Li₂SnO₃ (C2/m) | PBE | enthalpy of formation: -1.86 eV per atom
DyFe₁₅O₂₄ (R3m) | r²SCAN+U | enthalpy of formation: -1.77 eV per atom
Sr₂EuI₄Cl₂ (C2/c) | PBE | enthalpy of formation: -1.95 eV per atom
Pb₂SnF₆ (Pm) | r2SCAN | enthalpy of formation: -2.46 eV per atom
Li5AgS3 (Imm2) | r²SCAN+rVV10 | enthalpy of formation: -1.26 eV per atom
CsAl₂F₇ (R3̄m) | PBE | enthalpy of formation: -3.31 eV per atom
NpTc₂Al (Fm3̄m) | r2SCAN | enthalpy of formation: -0.29 eV per atom
Li17Sr2 (R-3m) | r2SCAN | enthalpy of formation: 0.00 eV per atom
HgSnBr2F4 (I-4m2) | r²SCAN+rVV10 | enthalpy of formation: -1.82 eV per atom
LiCo₂F₆ (C2/c) | r²SCAN+U | enthalpy of formation: -2.45 eV per atom
Co₃Si (Fm3̄m), without spin polarization | r2SCAN | enthalpy of formation: 0.07 eV per atom
Tm₂CO (I4₁/amd) | r2SCAN | enthalpy of formation: -2.08 eV per atom
LuCoH₃ (Cmcm) | r2SCAN | enthalpy of formation: -0.53 eV per atom
WSeF₄ (I4mm) | r²SCAN+D4 | enthalpy of formation: -2.25 eV per atom
ZrP₂S₆ (P4₂/m) | r2SCAN | enthalpy of formation: -0.80 eV per atom
Ca₂NiIrO₆ (C2/m) | r2SCAN | enthalpy of formation: -1.92 eV per atom